PBEsol+DMFT gives ruthenium trioxide (RuO$_{3}$) (P6$_{3}$22) a largest long-lived d-shell local moment in the paramagnetic state of 0.154 μ_B, a maximum instantaneous local moment of a d shell of 1.680 μ_B and a quasi-particle mass in units of the bare band mass of 1.118.
DFT-r2SCAN predicts that Sr substituting for Ca (8-fold site) in Ca3Ir2Si4 (C2/m) (1 in 9) has a lattice parameter a of 11.15 Å, a unit-cell edge length b of 4.146 Å, a lattice constant c of 8.041 Å, a mean distance between the dopant and its 8 nearest neighbours of 3.246 Å and a ΔV/V (per-atom volumes) of 1.116 %.
r2SCAN+rVV10 predicts that a neutral native Y interstitial in Y$_{6}$ScGaN$_{8}$ (R-3m) (48-atom simulation cell, with respect to the elemental phases) has an energy of formation of 6.5 eV.
DFT-HSE06 gives Cr$_{4}$Fe (C2/m) a magnetization M of 0.5 μB/atom.
PET-OMat-S (machine-learned potential) gives a (11-20)-oriented CdHgSSe surface (P3m1) (thickness t = 8.5 Å) an E$_{surf}$ of 0.2 J/m^2.
DFT-PBEsol gives a (100)-oriented Mg$_{2}$ZnS$_{2}$Se surface (Cmc2$_{1}$) (thickness t = 11.9 Å) an electron affinity of 3.3 eV.
DFT-r2SCAN gives a neutral La vacancy in NaLaSe2 (R-3m) (52-atom cell, from the pure elements) an energy of formation of 9.8 eV.
DFT-HSE06 predicts that CaRhAsF (P4/nmm) has a density of states within about 0.4 eV of the Fermi energy of 0.382 states/eV per atom.
DFT-PBEsol predicts that a neutral Sr monovacancy (14-fold site) in Sr$_{3}$Ga$_{8}$ (P-1) (Ga-rich environment, 44 atoms per supercell) has an energy of formation of 1.3 eV.
BEEF-vdW predicts that a (110) film of Hf2Au3Cu (about 7 Å thick, with Pd for the outermost Au) has a density of states within about 0.2 eV of the Fermi energy of 0.610 states/eV per atom.
DFT-r2SCAN gives Sr$_{4}$Au$_{2}$N (I4/mmm) a lattice parameter a of 5.107 Å and a lattice constant c of 15.82 Å.
DFT-r2SCAN gives a (100)-oriented film of LaAuInGa$_{2}$ (~9 Å thick ({100} of the parent tetragonal lattice), outermost Ga replaced by Al) a density of states within about 0.2 eV of the Fermi energy of 0.614 states/eV per atom.